- TiMnO4(100) slab (space group I-4m2), 3.7 Å film: GGA-PBEsol calculated band gap 0.74 eV
- Al9NiPt5 (space group R3): PBEsol+DMFT calculated band gap 0.00 eV
- KIrSe2(11-20) slab (space group R-3m), 9.7 Å film: HSE06 calculated band gap 1.01 eV
- BaPd2Ga (space group P63/mmc), (11-20) surface, 8.8 Å film: HSEsol calculated band gap 0.00 eV
- ScNiAl4(110) slab (space group P21/m), 7.6 Å film: BEEF-vdW calculated band gap 0.00 eV
- ordered LaCuGe0.5Sn0.5 (space group P-6m2): HSE06 calculated band gap 0.00 eV
- SrMg2InGe(100) slab (space group I4mm), 6.8 Å film: GGA-PBEsol calculated band gap 0.00 eV
- Zn2BiSbN4 (space group Pmn21): r²SCAN calculated band gap 1.23 eV
- RhAl3S6(11-20) slab (space group R-3), 12.0 Å film: HSE06 calculated band gap 1.62 eV
- CsClF6(11-20) slab (space group R-3), 15.8 Å film: GGA-PBEsol calculated band gap 3.32 eV
- TiIrRh2 (space group P4/mmm): GGA-PBEsol calculated band gap 0.00 eV
- Rh4Co (space group I4/m), (110) surface, 4.2 Å film: PBEsol+DMFT calculated band gap 0.00 eV
- Zr2Ti4MoN7 (space group C2/m): MS0 calculated band gap 0.00 eV
- RbIn4I5(100) slab (space group I4/m), 10.9 Å film: HSE06 calculated band gap 2.78 eV
- Pb2MgN6Ge6O6 (space group R-3): HSE12s calculated band gap 4.27 eV
- TaSn3SSe7 (space group Pm), sheet, 1 layer: HSE06+D3(BJ) calculated band gap 0.00 eV
- ScIn2N3(010) slab (space group Immm), 9.3 Å film: LDA calculated band gap 0.71 eV
- Na2ZrTeO6 (space group R-3), (11-20) surface, 5.5 Å film: r²SCAN calculated band gap 2.95 eV
- W3Co2Al3 (space group P-62m): LDA calculated band gap 0.00 eV
- ZrWMoS6 (space group Cm), sheet, 1 layer: rVV10 calculated band gap 0.29 eV
- ordered Hf0.5Ti0.5ZrCoSi2 (space group C222): HSE06 calculated band gap 0.00 eV
- Mg2NbPd3(101) slab (space group P4/mmm), 5.6 Å film: r²SCAN calculated band gap 0.00 eV
- CaPdNiP2(100) slab (space group I-4m2), 6.0 Å film: MS-B86bl calculated band gap 0.00 eV
- YPtAl (space group Pnma): GGA-PBEsol calculated band gap 0.00 eV
- ScZr2Zn3 (space group P4/mmm): r2SCAN+D3(BJ)+SOC calculated band gap 0.00 eV
- Fe2Ir(100) slab (space group C2/m), 16.7 Å film: BEEF-vdW calculated band gap 0.00 eV
- Nb2Cu(101) slab (space group I4/mcm), 5.7 Å film: HSE06 calculated band gap 0.00 eV
- K5LiSb2 (space group R-3m), (10-10) surface, 8.6 Å film: HSE06 calculated band gap 0.00 eV
- TiPt3(100) slab (space group I4/mmm), 3.9 Å film: HISS calculated band gap 0.00 eV
- YNi2In (space group P63/mmc), (10-10) surface, 3.8 Å film: HSE06 calculated band gap 0.00 eV
- ullmannite-type IrBiSe: r²SCAN calculated band gap 0.79 eV
- GeSi7 (space group C2/m): HSEsol calculated band gap 0.00 eV